Calculated properties

Q: What does r2SCAN give for a substitutional platinum impurity at the silver site in Ti2Pd3Ag (P4mm) (substituted fraction x = 1/4)?
A: The unit-cell parameter a is 3.286 Å, the unit-cell edge length c is 8.645 Å, the average distance from the dopant site to its 10 nearest neighbors is 2.786 Å and the relative change in volume per atom is -0.572 %.

Q: What does r2SCAN give for Pt7ZnSi2 (I4/mmm)?
A: The unit-cell parameter a is 3.960 Å and the unit-cell edge length c is 19.40 Å.

Task: estimate the r2SCAN result for a substitutional tantalum impurity at the yttrium site in CaYPd4Al2 (P-6m2) (substituted fraction x = 1/4).
Answer: unit-cell parameter a 4.318 Å, unit-cell edge length c 9.240 Å, average distance from the dopant site to its 8 nearest neighbors 2.814 Å and relative change in volume per atom -2.297 %

Q: What does PBEsol give for a substitutional iridium impurity at the titanium site in BTO (Amm2) (substituted fraction x = 1/6)?
A: The unit-cell parameter a is 3.972 Å, the b is 5.616 Å, the unit-cell edge length c is 5.619 Å, the average distance from the dopant site to its 6 nearest neighbors is 2.002 Å and the relative change in volume per atom is -1.210 %.